Computed values

Q: What does harmonic transition-state theory on rev-vdW-DF2 give for the reaction Ru(EtCp)2* → Ru(EtCp)* + (EtCp)* on Ru(0001) (remark: this method missed its lab check on barriers; the path may rise further; only an estimate, as no saddle converged)?
A: The log10 kf(200 °C) in s⁻¹ is -3.3, the log10 kf(300 °C) in s⁻¹ is -0.4, the log10 kf(400 °C) in s⁻¹ is 1.7, the log10 of the reverse rate coefficient in s⁻¹ per surface site at 300 °C, for unit coverages of the reacting species is -21.1 and the reactive sticking coefficient at 300 °C (log10) is -5.2.

Task: estimate the harmonic transition-state theory on RPBE//rev-vdW-DF2 result for the reaction H2* + F* → HF* + H* on Mo(110) precovered with 8.0 O per nm² (slab area 1.12 × 10⁻¹⁴ cm² per cell).
Answer: log10 of the forward rate constant in s⁻¹ at 200 °C, per site at unit coverages 0.3, log10 of the forward rate constant in s⁻¹ at 300 °C, per site at unit coverages 2.0, log10 of the forward rate constant in s⁻¹ at 400 °C, per site at unit coverages 3.2 and log10 of the reverse rate coefficient in s⁻¹ per surface site at 300 °C, for unit coverages of the reacting species 8.9

Q: What does harmonic transition-state theory on r²SCAN+rVV10//rev-vdW-DF2 give for the reaction cyclo[CH2CH2CHCHCH]* → CpH* + H* on Si-terminated tetragonal MoSi2(112) (remark: the same calculation in rev-vdW-DF2 missed its lab check on barriers; the surface itself rearranges)?
A: The log10 kf(200 °C) in s⁻¹ is 4.8, the log10 kf(300 °C) in s⁻¹ is 6.5 and the log10 kf(400 °C) in s⁻¹ is 7.7.

Q: What does harmonic transition-state theory on r²SCAN+rVV10//rev-vdW-DF2 give for the surface reaction SiCl3_ads → SiCl2_ads + Cl_ads on single-crystal W(110) (remark: the same calculation in rev-vdW-DF2 missed its lab check on barriers)?
A: The log10 kf(200 °C) in s⁻¹ is 11.8, the log10 kf(300 °C) in s⁻¹ is 11.9, the log10 kf(400 °C) in s⁻¹ is 12.0 and the log10 of the reverse rate coefficient in s⁻¹ per surface site at 300 °C, for unit coverages of the reacting species is 3.5.

Q: What does harmonic transition-state theory on rev-vdW-DF2 give for the reaction Al(CH3)3* → Al(CH3)2* + CH3* on Al-terminated RuAl(100) precovered with 2.8 CH3 per nm² (slab area 1.07 × 10⁻¹⁴ cm² per cell) (remark: this method missed its lab check on clean surfaces' barriers; may be too fast, as any rise to the separated fragments isn't counted)?
A: The log10 kf(200 °C) in s⁻¹ is 3.1, the log10 kf(300 °C) in s⁻¹ is 4.9, the log10 kf(400 °C) in s⁻¹ is 6.2 and the log10(reaction probability per collision from the gas) at 300 °C, site blocking by the layer ignored is -0.8.

Task: estimate the harmonic transition-state theory on RPBE//rev-vdW-DF2 result for the reaction Ti(NH2)CpCl2* → TiCp(NH)Cl2* + H* on N/Ti-terminated TiN(100) (remark: further bonds break past the saddle).
Answer: log10 kf(200 °C) in s⁻¹ 1.6, log10 kf(300 °C) in s⁻¹ 3.6, log10 kf(400 °C) in s⁻¹ 5.0 and log10 of the reverse rate coefficient in s⁻¹ per surface site at 300 °C, for unit coverages of the reacting species 2.8

Task: estimate the harmonic transition-state theory on optB88-vdW//rev-vdW-DF2 result for c-[CCHCHCHCHCH]* + O* → c-[CCCHCHCHCH]* + OH* on Ir(211) (remark: the same calculation in rev-vdW-DF2 missed its lab check on barriers).
Answer: log10 of the forward rate constant in s⁻¹ at 200 °C, per site at unit coverages -2.0, log10 of the forward rate constant in s⁻¹ at 300 °C, per site at unit coverages 0.7, log10 of the forward rate constant in s⁻¹ at 400 °C, per site at unit coverages 2.6 and log10 of the reverse rate coefficient in s⁻¹ per surface site at 300 °C, for unit coverages of the reacting species 2.6

Task: estimate the harmonic transition-state theory on RPBE//rev-vdW-DF2 result for Cl–H bond scission of HCl* to Cl* + H* over the Al/Ir termination of IrAl(110) (remark: the saddle is mainly another motion than the bond's breaking).
Answer: log10 kf(200 °C) in s⁻¹ 10.3, log10 kf(300 °C) in s⁻¹ 10.6, log10 kf(400 °C) in s⁻¹ 10.9, log10 of the reverse rate coefficient in s⁻¹ per surface site at 300 °C, for unit coverages of the reacting species 1.8 and reactive sticking coefficient at 300 °C (log10) -3.4

Q: What does harmonic transition-state theory on r²SCAN+rVV10//rev-vdW-DF2 give for the reaction HCl* → Cl* + H* on Co/Si-terminated CoSi(100) precovered with 8.5 Cl per nm² (slab area 1.17 × 10⁻¹⁴ cm² per cell) (remark: the same calculation in rev-vdW-DF2 missed its lab check on clean surfaces' barriers; the surface itself rearranges; the slab's lower magnetic state isn't used)?
A: The log10 kf(200 °C) in s⁻¹ is 3.8, the log10 kf(300 °C) in s⁻¹ is 5.1, the log10 kf(400 °C) in s⁻¹ is 6.0 and the log10(reaction probability per collision from the gas) at 300 °C, site blocking by the layer ignored is -7.1.

Q: What does harmonic transition-state theory on rev-vdW-DF2 give for the elementary step Al(CH3)I* → AlI* + CH3* on Al3Sc(111) with mixed Al/Sc termination (remark: this method missed its lab check on barriers)?
A: The log10 kf(200 °C) in s⁻¹ is -0.3, the log10 kf(300 °C) in s⁻¹ is 1.8, the log10 kf(400 °C) in s⁻¹ is 3.3 and the log10 of the reverse rate coefficient in s⁻¹ per surface site at 300 °C, for unit coverages of the reacting species is 6.0.

Q: What does harmonic transition-state theory on optB88-vdW//rev-vdW-DF2 give for the elementary step CH3CH* → CH3* + CH* on CoAl(110) with mixed Al/Co termination (remark: the same calculation in rev-vdW-DF2 missed its lab check on barriers)?
A: The log10 kf(200 °C) in s⁻¹ is 0.2, the log10 kf(300 °C) in s⁻¹ is 2.4, the log10 kf(400 °C) in s⁻¹ is 3.9 and the log10 of the reverse rate coefficient in s⁻¹ per surface site at 300 °C, for unit coverages of the reacting species is 0.9.

Q: What does harmonic transition-state theory on rev-vdW-DF2 give for the reaction Ni(tmeda)* → Ni* + tmeda* on Ni(111) (tmeda: tetramethylethylenediamine) (remark: this method missed its lab check on barriers; DFT didn't follow the whole path)?
A: The log10 kf(200 °C) in s⁻¹ is -3.5, the log10 kf(300 °C) in s⁻¹ is -0.7, the log10 kf(400 °C) in s⁻¹ is 1.4 and the log10 of the reverse rate coefficient in s⁻¹ per surface site at 300 °C, for unit coverages of the reacting species is 8.6.

Q: What does harmonic transition-state theory on rev-vdW-DF2 give for the step in which adsorbed CH3CHCH2 and adsorbed O react to give adsorbed CH2CHCH2 and adsorbed OH on Cu(111) (remark: this method missed its lab check on barriers; a lower minimum lies just before the saddle)?
A: The log10 of the forward rate constant in s⁻¹ at 200 °C, per site at unit coverages is 9.1, the log10 of the forward rate constant in s⁻¹ at 300 °C, per site at unit coverages is 9.7 and the log10 of the forward rate constant in s⁻¹ at 400 °C, per site at unit coverages is 10.1.

Q: What does harmonic transition-state theory on optB88-vdW//rev-vdW-DF2 give for the surface reaction Nb(CH3)3_ads → Nb(CH3)2_ads + CH3_ads on NbSi2(10-12), Si termination (remark: the same calculation in rev-vdW-DF2 missed its lab check on barriers; the surface itself rearranges; an earlier saddle may be higher; only an estimate, as no saddle converged)?
A: The log10 kf(200 °C) in s⁻¹ is 10.7, the log10 kf(300 °C) in s⁻¹ is 11.2 and the log10 kf(400 °C) in s⁻¹ is 11.5.

Q: What does harmonic transition-state theory on RPBE//rev-vdW-DF2 give for the surface reaction Al(C2H5)3Br_ads → Al(C2H5)2Br_ads + C2H5_ads on Al3Ti(110), Al termination (remark: only an estimate, as no saddle converged; a reactant or product has no intact minimum)?
A: The log10 kf(200 °C) in s⁻¹ is 9.2, the log10 kf(300 °C) in s⁻¹ is 9.8 and the log10 kf(400 °C) in s⁻¹ is 10.3.

Q: What does harmonic transition-state theory on rev-vdW-DF2 give for the surface reaction CCHCHCHC_ads → CHCHC_ads + CHC_ads on TaSi2(10-12), Si termination (remark: this method missed its lab check on barriers; the surface itself rearranges)?
A: The log10 kf(200 °C) in s⁻¹ is 4.4, the log10 kf(300 °C) in s⁻¹ is 5.9, the log10 kf(400 °C) in s⁻¹ is 7.0 and the log10 of the reverse rate coefficient in s⁻¹ per surface site at 300 °C, for unit coverages of the reacting species is -0.1.

Task: estimate the harmonic transition-state theory on rev-vdW-DF2 result for the surface reaction CH2CCH* → CHCCH* + H* on the Si-terminated IrSi(011) surface (axes b < a < c) (remark: this method missed its lab check on barriers).
Answer: log10 kf(200 °C) in s⁻¹ 1.8, log10 kf(300 °C) in s⁻¹ 3.8, log10 kf(400 °C) in s⁻¹ 5.3 and log10 of the reverse rate coefficient in s⁻¹ per surface site at 300 °C, for unit coverages of the reacting species 4.9

Q: What does harmonic transition-state theory on optB88-vdW//rev-vdW-DF2 give for the reaction Al(CH3CH(CH2)CH3)2(N(CH3)2)* → Al(CH3CH(CH2)CH3)2* + N(CH3)2* on Al-terminated γ-TiAl(110) (remark: the same calculation in rev-vdW-DF2 missed its lab check on barriers)?
A: The log10 kf(200 °C) in s⁻¹ is 6.6, the log10 kf(300 °C) in s⁻¹ is 7.8, the log10 kf(400 °C) in s⁻¹ is 8.6, the log10 of the reverse rate coefficient in s⁻¹ per surface site at 300 °C, for unit coverages of the reacting species is 7.6 and the reactive sticking coefficient at 300 °C (log10) is 0.0.

Q: What does harmonic transition-state theory on optB88-vdW//rev-vdW-DF2 give for H atom transfer from adsorbed CH3NH2 to the Si-terminated Mo3Si(110) surface, leaving CH3NH* (remark: the same calculation in rev-vdW-DF2 missed its lab check on barriers)?
A: The log10 kf(200 °C) in s⁻¹ is 0.5, the log10 kf(300 °C) in s⁻¹ is 2.8, the log10 kf(400 °C) in s⁻¹ is 4.4, the log10 of the reverse rate coefficient in s⁻¹ per surface site at 300 °C, for unit coverages of the reacting species is 3.7 and the reactive sticking coefficient at 300 °C (log10) is -3.6.

Q: What does harmonic transition-state theory on RPBE//rev-vdW-DF2 give for the surface reaction CH2CO_ads → CHCO_ads + H_ads on single-crystal Pt(111)?
A: The log10 kf(200 °C) in s⁻¹ is 5.0, the log10 kf(300 °C) in s⁻¹ is 6.4, the log10 kf(400 °C) in s⁻¹ is 7.4, the log10 of the reverse rate coefficient in s⁻¹ per surface site at 300 °C, for unit coverages of the reacting species is 6.1 and the reactive sticking coefficient at 300 °C (log10) is -2.0.

Task: estimate the harmonic transition-state theory on RPBE//rev-vdW-DF2 result for the reaction AlH(CH3)2Cl* → AlH(CH3)2* + Cl* on Al-terminated θ-CuAl2(001) (remark: an adsorbate has partly split).
Answer: log10 kf(200 °C) in s⁻¹ 10.5, log10 kf(300 °C) in s⁻¹ 10.8 and log10 kf(400 °C) in s⁻¹ 11.1

Task: estimate the harmonic transition-state theory on rev-vdW-DF2 result for the reaction SiIN(C(CH3)(NCH3))(CH3)* → SiN(C(CH3)(NCH3))(CH3)* + I* on Sc/Si-terminated ScSi(010) (axes c < a < b) (remark: this method missed its lab check on barriers; the program warned about an electronic state; the barrier may be far too high, as the path may not begin at the reactant's lowest pose).
Answer: log10 kf(200 °C) in s⁻¹ -0.2, log10 kf(300 °C) in s⁻¹ 2.0, log10 kf(400 °C) in s⁻¹ 3.5 and log10 of the reverse rate coefficient in s⁻¹ per surface site at 300 °C, for unit coverages of the reacting species -9.6

Q: What does harmonic transition-state theory on RPBE//rev-vdW-DF2 give for the reaction Mo(N(CH3)2)* + H* → Mo* + HN(CH3)2* on Si-terminated Mo5Si3(110) (remark: only an estimate, as no saddle converged)?
A: The log10 of the forward rate constant in s⁻¹ at 200 °C, per site at unit coverages is -4.4, the log10 of the forward rate constant in s⁻¹ at 300 °C, per site at unit coverages is -1.5, the log10 of the forward rate constant in s⁻¹ at 400 °C, per site at unit coverages is 0.6 and the log10 of the reverse rate coefficient in s⁻¹ per surface site at 300 °C, for unit coverages of the reacting species is 13.1.

Task: estimate the harmonic transition-state theory on optB88-vdW//rev-vdW-DF2 result for the elementary step CH3C(C)CH* → CH3CC* + CH* on NiAl(110) with mixed Al/Ni termination (remark: the same calculation in rev-vdW-DF2 missed its lab check on barriers).
Answer: log10 kf(200 °C) in s⁻¹ 1.4, log10 kf(300 °C) in s⁻¹ 3.5, log10 kf(400 °C) in s⁻¹ 5.0 and log10 of the reverse rate coefficient in s⁻¹ per surface site at 300 °C, for unit coverages of the reacting species 3.7